Simulation summary

trigonal In₆P₃AsSb₂ (P3m1, No. 156) by PBEsol → lowest zone-center optical phonon frequency (negative if imaginary) 20.09 1/cm
cubic V₆SnPb (Pm3̄, No. 200) by HSE06 → lowest zone-center optical phonon frequency (negative if imaginary) 78.37 1/cm
triclinic IBrCl₂ (P1̄, No. 2) by rVV10 → lowest zone-center optical phonon frequency (negative if imaginary) 42.69 1/cm
rhombohedral Zn₂Hg₂STe₃ (R3m, No. 160) by Stillinger-Weber (force field) → lowest zone-center optical phonon frequency (negative if imaginary) 31.34 1/cm
KHgBr3 (Pm-3m) by vdW-DF3-opt2 → lowest zone-center optical phonon frequency (negative if imaginary) -31.98 1/cm
monoclinic Ru₄PtNi (Pm, No. 6) by MACE-MPA-0 (machine-learned potential) → lowest zone-center optical phonon frequency (negative if imaginary) 91.19 1/cm
Ca3In2O6 (I4/mmm) by vdW-DF3-opt1 → lowest zone-center optical phonon frequency (negative if imaginary) -158.4 1/cm
Ga2Al4AsBi5 (P3m1) by PBEsol → lowest zone-center optical phonon frequency (negative if imaginary) 15.84 1/cm
triclinic Cu₄Ag₂Al₉ (P1̄, No. 2) by EAM (force field) → lowest zone-center optical phonon frequency (negative if imaginary) 74.86 1/cm
orthorhombic Zr₂Ga₃ (Cmcm, No. 63) by HSE06 → lowest zone-center optical phonon frequency (negative if imaginary) 37.36 1/cm
tetragonal Mg₂Zr₂CoPdIn₂ (P4̄m2, No. 115) by SevenNet-l3i5 (machine-learned potential) (remark: doubtful: it relaxed to a cell whose proportions differ from the given one's by over 8%) → lowest zone-center optical phonon frequency (negative if imaginary) -31.48 1/cm
tetragonal MgCoIr₂B (P4/mmm, No. 123) by PBEsol → lowest zone-center optical phonon frequency (negative if imaginary) 91.81 1/cm
C3H5N5 (P21/c) by rVV10 → lowest zone-center optical phonon frequency (negative if imaginary) 32.41 1/cm
monoclinic C₇H₈P₄Te (P2₁, No. 4) by rVV10 → lowest zone-center optical phonon frequency (negative if imaginary) 23.16 1/cm
tetragonal YMn₂SnSi (I4mm, No. 107) by MACE-MPA-0 (machine-learned potential) (remark: not the ground state) → lowest zone-center optical phonon frequency (negative if imaginary) 107.5 1/cm
A15 V₃Pb by LDA → lowest zone-center optical phonon frequency (negative if imaginary) 66.83 1/cm